First-principles data

- Am(NO3)(SO4)·3H2O (P21/m): hybrid DFT (HSE06) calculated band gap 3.5 eV
- AgF6RuZn (P-31c): hybrid DFT (HSE06) calculated band gap 2.7 eV
- GdO4V (P4/nbm): hybrid DFT (HSE06) calculated band gap 3.8 eV
- Ra2CmOsO6 (Fm-3m): hybrid DFT (HSE06) calculated band gap 1.8 eV
- C11H10O4 (P-1): hybrid DFT (HSE06) calculated band gap 3.2 eV
- MnN2Sr2 (C2/m): hybrid DFT (HSE06) calculated band gap 1.0 eV
- C18H8S6 (P21/c): hybrid DFT (HSE06) calculated band gap 2.2 eV
- HfS (P63/mmc): hybrid DFT (HSE06) calculated band gap 0.0 eV
- Bi2Ca2O2Se3 (C2/m): hybrid DFT (HSE06) calculated band gap 1.2 eV
- FeOTe (Cmmm): hybrid DFT (HSE06) calculated band gap 0.0 eV
- CaHf15O31 (P1): hybrid DFT (HSE06) calculated band gap 5.0 eV
- LiNaSe3Zr (P21/m): hybrid DFT (HSE06) calculated band gap 1.9 eV